| formula | case | theory | remark | log10 of the backward rate constant in s⁻¹ (300 °C, per site at unit coverages) |
|---|---|---|---|---|
| the reaction MoO2Cl* → MoOCl* + O* on Mo(110) precovered with 8.0 O per nm² | 1.12 nm² cell | harmonic transition-state theory on r²SCAN+rVV10//rev-vdW-DF2 | the same calculation in rev-vdW-DF2 missed its lab check on clean surfaces' barriers; the barrier may be too high, as the path starts above the reactants' lowest state; the saddle has no imaginary mode on a rigid slab; the layer rearranges into a higher form than its reference, and a lower one may exist | 6.7 |